Simulation summary

compound  space group  functional  result
Cd4MgSe5 (cadmium magnesium selenide)  I-4m2, tetragonal  GGA-PBEsol  elastic modulus C13 45.01 GPa; elastic modulus C33 61.22 GPa; elastic modulus C44 22.25 GPa; Poisson's ratio from the Hill-averaged bulk and shear moduli 0.363; polycrystalline longitudinal sound velocity 3.702 km/s; transverse wave speed cT in a polycrystalline solid 1.714 km/s
IrPd5As (iridium palladium arsenide)  P4/mmm, tetragonal  GGA-PBEsol  elastic modulus C13 167.7 GPa; elastic modulus C33 243.7 GPa; elastic modulus C44 70.75 GPa; maximum spin magnetic moment on a single atom 0.704 μB; Poisson's ratio from the Hill-averaged bulk and shear moduli 0.371; polycrystalline longitudinal sound velocity 4.690 km/s
Cs2SnHgCl6  R-3  r²SCAN  elastic modulus C13 23.88 GPa; elastic modulus C33 38.24 GPa; elastic modulus C44 10.94 GPa; Poisson's ratio from the Hill-averaged bulk and shear moduli 0.361; polycrystalline longitudinal sound velocity 3.172 km/s; transverse wave speed cT in a polycrystalline solid 1.478 km/s
Au2NiGa intermetallic  P4/mmm, tetragonal  GGA-PBEsol  elastic modulus C13 159.5 GPa; elastic modulus C33 188.3 GPa; elastic modulus C44 61.49 GPa; Poisson's ratio from the Hill-averaged bulk and shear moduli 0.402; polycrystalline longitudinal sound velocity 3.825 km/s; transverse wave speed cT in a polycrystalline solid 1.546 km/s
AlGa5P4As2  P3m1, trigonal  GGA-PBEsol  elastic modulus C13 30.94 GPa; elastic modulus C33 171.9 GPa; elastic modulus C44 40.35 GPa; Poisson's ratio from the Hill-averaged bulk and shear moduli 0.238; empirical Vickers hardness estimate 7.021 GPa; polycrystalline longitudinal sound velocity 5.652 km/s
Ba2FeAuN  P4/mmm  HSE  elastic modulus C13 20.25 GPa; elastic modulus C33 165.9 GPa; elastic modulus C44 22.47 GPa; maximum spin magnetic moment on a single atom 2.847 μB; Poisson's ratio from the Hill-averaged bulk and shear moduli 0.276; polycrystalline longitudinal sound velocity 3.503 km/s
BeHgS2 (beryllium mercury sulfide)  P-4m2, tetragonal  vdW-DF3-opt2  elastic modulus C13 61.88 GPa; elastic modulus C33 116.8 GPa; elastic modulus C44 35.42 GPa; Poisson's ratio from the Hill-averaged bulk and shear moduli 0.325; polycrystalline longitudinal sound velocity 4.380 km/s; transverse wave speed cT in a polycrystalline solid 2.232 km/s
Sc2NiTl intermetallic  P4/mmm, tetragonal  HSE  elastic modulus C13 57.77 GPa; elastic modulus C33 129.2 GPa; elastic modulus C44 42.59 GPa; Poisson's ratio from the Hill-averaged bulk and shear moduli 0.292; polycrystalline longitudinal sound velocity 4.318 km/s; transverse wave speed cT in a polycrystalline solid 2.340 km/s
NaBe4P3 (sodium beryllium phosphide)  R-3m, rhombohedral  GGA-PBEsol  elastic modulus C13 20.77 GPa; elastic modulus C33 117.8 GPa; elastic modulus C44 35.49 GPa; Poisson's ratio from the Hill-averaged bulk and shear moduli 0.207; polycrystalline longitudinal sound velocity 7.890 km/s; transverse wave speed cT in a polycrystalline solid 4.795 km/s
Mg5Se4Te  R3m, rhombohedral  GGA-PBEsol  elastic modulus C13 30.58 GPa; elastic modulus C33 72.97 GPa; elastic modulus C44 11.83 GPa; Poisson's ratio from the Hill-averaged bulk and shear moduli 0.357; polycrystalline longitudinal sound velocity 4.311 km/s; transverse wave speed cT in a polycrystalline solid 2.034 km/s
In2SbTe  P4/mmm, tetragonal  HISS  elastic modulus C13 27.04 GPa; elastic modulus C33 116.4 GPa; elastic modulus C44 26.47 GPa; Poisson's ratio from the Hill-averaged bulk and shear moduli 0.278; polycrystalline longitudinal sound velocity 3.684 km/s; transverse wave speed cT in a polycrystalline solid 2.043 km/s
RbCdP  P4/nmm  GGA-PBEsol  elastic modulus C13 15.35 GPa; elastic modulus C33 35.51 GPa; elastic modulus C44 12.86 GPa; Poisson's ratio from the Hill-averaged bulk and shear moduli 0.243; polycrystalline longitudinal sound velocity 3.287 km/s; transverse wave speed cT in a polycrystalline solid 1.915 km/s